Computed values

1. SiC (silicon carbide) [P6_3mc, no. 186], interstitial silicon at an a-type threading edge dislocation (TED), 4H polytype, Burgers vector 1/3⟨11-20⟩, line along [0001], glide plane (1-100), lowest core structure found, one defect per 10.1 Å of line: r2SCAN (remark: this method missed its lab check in Si; may not be converged with the cell's size; a better reconstructed core would probably bind less; may include the metastable core's own relaxation) defect–dislocation interaction energy, attraction counted as positive, Fermi energy 0.69 eV above the valence band edge 9.79 eV, defect–dislocation interaction energy, attraction counted as positive, Fermi energy 1.38 eV above the valence band edge 10.83 eV
2. GaAs (gallium arsenide) [F-43m, no. 216], substitutional Bi on the As site at the As-core 90° Shockley partial, Burgers vector 1/6⟨112⟩, line along ⟨110⟩, glide plane (111), core structure: glide set, with the double-period reconstruction, one defect per 16.0 Å of line: r2SCAN (remark: this method missed its lab check in Si) defect–dislocation interaction energy at defect charge q = 0, with attraction counted as positive 0.54 eV
3. Si [Fd-3m], interstitial Na at the 90° Shockley partial, Burgers vector 1/6⟨112⟩, line along ⟨110⟩, glide plane (111), core structure: glide set, with the double-period reconstruction, one defect per 15.4 Å of line: r2SCAN (remark: this method missed its lab check) defect–dislocation interaction energy at defect charge q = +1, with attraction counted as positive 1.33 eV